Simulation summary

formula  symmetry  theory  result
TaRhPdZn  I-4m2  PET-OMat-S (machine-learned potential)  lowest ω_opt(Γ) (< 0 if imaginary) 123.9 1/cm
SiAs2O7  #176  MACE-MPA-0 (machine-learned potential)  formation enthalpy -1.70 eV atom⁻¹